Calculated properties

1. cesium mercury palladium fluoride Cs2HgPdF6 (space group #139): r2SCAN hole mass (in the ab plane) 4.4 m_e, hole mass (along c) 3.0 m_e
2. thallium silver cadmium chloride TlAg2CdCl8 (space group #10): r2SCAN+rVV10 shifted to the HSE06 gap refractive index at long wavelengths 3.06, electronic permittivity 9.38, refractive index at 589 nm 2.45, birefringence at long wavelengths 2.233, birefringence at 589 nm 1.334, onset of direct absorption at 1 per μm 0.61 eV